Calculated properties

clean ruthenium (0001) versus OH-terminated amorphous Ta₂O₅ (4.7 OH/nm²), initial uptake of tricarbonyl(1,3-cyclohexadiene)ruthenium with no inhibitor, precursor gas at 10 Pa
functional: transition-state theory on rev-vdW-DF2//r2SCAN+rVV10 (no better than guessing on published processes)
remark: this method missed its lab check on sticking probabilities; first steps on ideal surfaces, not a film's selectivity; one patch of a glass that a learned potential made; the slab has a lower form; this approach missed its lab check on selectivity; uptake on Ru(0001) may be too high; uptake on Ta2O5 may be too low
log10 uptake rate on Ru(0001) minus log10 uptake rate on Ta₂O₅ at 150 °C: 14.2
log10 uptake rate on Ru(0001) minus log10 uptake rate on Ta₂O₅ at 250 °C: 12.5
log10 uptake rate on Ru(0001) minus log10 uptake rate on Ta₂O₅ at 350 °C: 11.3